First-principles data

When the Co$_3$IrRu(010) surface (space group Imm2, no. 44) (film 3.5 angstroms in thickness) is calculated with DFT (PBEsol), the density of states within about 0.2 eV of the Fermi level is 1.726 states/eV per atom, the spin polarisation near the Fermi level is -32.28 % and the largest spin moment on one atom is 1.525 μB.

When a (100) surface slab of Ir$_8$Fe$_3$ (~8 Å thick ({510} of the parent cubic lattice)) is calculated with DFT (PBEsol), the density of states within about 0.2 eV of the Fermi level is 1.310 states/eV per atom, the spin polarisation near the Fermi level is -1.48 % and the largest spin moment on one atom is 2.763 μB.

When Sc5CoAg4 (space group P4/mmm) is calculated with PBEsol+SOC, the density of states within about 0.2 eV of the Fermi level is 0.870 states/eV per atom, the largest spin moment on one atom is 0.826 μB and the largest orbital moment on one atom, in size is 0.052 μB.

We ran rev-vdW-DF2 on Ti3MoC4 (space group R-3m) and found that its density of states within about 0.2 eV of the Fermi level is 0.295 states/eV per atom.

We ran r2SCAN meta-GGA on the Cu$_2$Y$_3$Mg$_4$(001) surface (space group C2/m, no. 12) (film 7.6 angstroms in thickness) (remark: doubtful) and found that its density of states within about 0.2 eV of the Fermi level is 0.698 states/eV per atom.

When the IrZrAs(11$\bar{2}$0) surface (space group P$\bar{6}$m2, no. 187) (film 6.5 angstroms in thickness) is calculated with r2SCAN meta-GGA, the density of states within about 0.2 eV of the Fermi level is 0.509 states/eV per atom.

We ran r²SCAN+SOC on the (110) surface of TiIrPdCu (space group F-43m) (8.5 Å film) and found that its density of states within about 0.2 eV of the Fermi level is 0.476 states/eV per atom.

When the (010) surface of CaRh2B2 (space group Fddd) (6.9 Å film) is calculated with DFT-LDA, the density of states within about 0.2 eV of the Fermi level is 0.402 states/eV per atom.

We ran r2SCAN meta-GGA on the HgPd(001) surface (space group P2$_1$3, no. 198) (film 5.2 angstroms in thickness) (remark: doubtful) and found that its density of states within about 0.2 eV of the Fermi level is 0.353 states/eV per atom.

When the Ru$_5$Ti$_4$Ge(101) surface (space group P4/mmm, no. 123) (film 11.9 angstroms in thickness) is calculated with r2SCAN meta-GGA, the density of states within about 0.2 eV of the Fermi level is 0.393 states/eV per atom.

We ran N12 on the HfCuP$_2$(101) surface (space group P4/nmm, no. 129) (film 9.9 angstroms in thickness) and found that its density of states within about 0.2 eV of the Fermi level is 0.435 states/eV per atom.

We ran DFT (PBEsol) on the CuPd$_2$Mg(110) surface (space group Fm$\bar{3}$m, no. 225) (film 10.7 angstroms in thickness) (remark: doubtful) and found that its density of states within about 0.2 eV of the Fermi level is 0.267 states/eV per atom.

We ran r²SCAN+SOC on the TaCaGe(101) surface (space group P4/nmm, no. 129) (film 10.8 angstroms in thickness) and found that its density of states within about 0.2 eV of the Fermi level is 0.547 states/eV per atom.

We ran HSE06 hybrid DFT on the GaSrBa$_2$(110) surface (space group P4/mmm, no. 123) (film 5.8 angstroms in thickness) and found that its density of states within about 0.2 eV of the Fermi level is 0.909 states/eV per atom.

When the PdRhAs(100) surface (space group P4/nmm, no. 129) (film 5.8 angstroms in thickness) is calculated with r2SCAN meta-GGA, the density of states within about 0.2 eV of the Fermi level is 0.545 states/eV per atom.

When the (100) surface of SrCu2Si2 (space group I4/mmm) (6.2 Å film) is calculated with SOGGA (remark: doubtful), the density of states within about 0.2 eV of the Fermi level is 0.474 states/eV per atom.

When NiZnLaGe$_2$ (space group I$\bar{4}$m2, no. 119) is calculated with HSE06 hybrid DFT, the density of states within about 0.2 eV of the Fermi level is 0.223 states/eV per atom.

We ran BEEF-vdW on the Sn$_4$Au(110) surface (space group I4$_1$/a, no. 88) (film 6.6 angstroms in thickness) and found that its density of states within about 0.2 eV of the Fermi level is 0.493 states/eV per atom.

We ran DFT (PBEsol) on the Ag$_5$Se(10$\bar{1}$0) surface (space group P$\bar{6}$2m, no. 189) (film 4.4 angstroms in thickness) and found that its density of states within about 0.2 eV of the Fermi level is 0.395 states/eV per atom.

When the Ag$_5$F$_6$(010) surface (space group C2/m, no. 12) (film 4.9 angstroms in thickness) is calculated with HSE06 hybrid DFT, the density of states within about 0.2 eV of the Fermi level is 0.500 states/eV per atom.

We ran DFT (PBEsol) on the NiPt$_2$Ge$_4$(11$\bar{2}$0) surface (space group R$\bar{3}$m, no. 166) (film 5.9 angstroms in thickness) and found that its density of states within about 0.2 eV of the Fermi level is 0.509 states/eV per atom.

When the MoNb(111) surface (space group Fd$\bar{3}$m, no. 227) (film 11.1 angstroms in thickness) is calculated with DFT (PBEsol) (remark: doubtful), the density of states within about 0.2 eV of the Fermi level is 0.824 states/eV per atom.

When GaPd$_2$SrSi (space group P4/nmm, no. 129) is calculated with r2SCAN meta-GGA, the density of states within about 0.2 eV of the Fermi level is 0.561 states/eV per atom.

We ran TM on a (001) film of ScZnIn2 (about 7 Å thick ({0001} on the underlying hexagonal axes), with Hg for the outermost In) and found that its density of states within about 0.2 eV of the Fermi level is 0.572 states/eV per atom.